Computed values

| Compound | Symmetry | Functional | Calculated band gap [eV] |
|---|---|---|---|
| Ca2AgAl2 | C2/m | r²SCAN | 0.00 |
| RbMnBr3 | P63/mmc | HSE06 | 4.63 |
| Ba2TeBr2F | Ibam | r2SCAN+rVV10 | 0.00 |
| SrCaPb | Pnma | HSE06 | 0.64 |
| BaSrCa2Pt | P4/mmm | r²SCAN | 0.00 |
| Ag3VCl7 | Cm | r2SCAN+U+rVV10 | 0.42 |
| C16H16N2O10Zn | P1 | HSE06 | 4.01 |
| CaY2Zn4Si4 | Immm | HSE06 | 0.00 |
| Ru2InP | Pmmn | HSE06 | 0.00 |
| Mg4MnTa3N8 | R-3m | HSE06 | 0.00 |
| double perovskite Cs2KBiF6 | - | GW (G0W0@r2SCAN) | 8.34 |
| Li4OsO5 | I4/m | HSE06 | 1.69 |